Q: What does PBE give for Co3Pd (Imm2) (spins alternating (100) planes) (remark: doubtful: it includes the strain energy of another functional's geometry)?
A: The E − E(FM start) is 265.1 meV per Co atom.

Q: What does PET-MAD-S 1.6 (machine-learned potential) give for Li2PbGeSe4 (I-4) (remark: without LO-TO splitting)?
A: The top zone-centre optical mode is 328 cm-1.

Q: What does PBEsol give for TiSiO4 (P2) (-3.6% uniaxial strain along [010], other dimensions held)?
A: The energy relative to the unstrained structure is 7.376 meV per atom and the uniaxial tensile stress (negative in compression) is -3.419 GPa.

Task: estimate the r²SCAN result for Sc2YInO6 (R3) (+1.5% biaxial strain in the (0001) plane, other dimensions held).
Answer: average nearest-neighbor distance ⟨d_NN⟩ 2.119 Å, min. Sc–1NN distance 2.085 Å and maximum first-shell bond length around scandium 2.237 Å